Calculated properties

Formula & Symmetry & System & Method & Remark & Result \\
\hline
monoclinic Cu$_{2}$RbCs$_{3}$AsP & No. 6 & - & PBEsol & doubtful & static dielectric constant 13 \\
tetragonal CuNiZrSi$_{2}$ & No. 119 & - & HSE06 & - & formation enthalpy -0.7 eV per atom \\
tetragonal GaAgCuBO$_{4}$ & No. 82 & - & PBEsol+D3(BJ) & - & density of states within about 0.4 eV of the Fermi energy 0.456 states/eV per atom \\
monoclinic InYGe$_{2}$O$_{7}$ & No. 5 & (001) biaxial strain, ε = -1% & HISS & - & calculated minimum direct band gap 5.879 eV \\